Simulation summary

According to r2SCAN meta-GGA, YMgCo2 (#51) has a net moment of 0.80 μB/atom.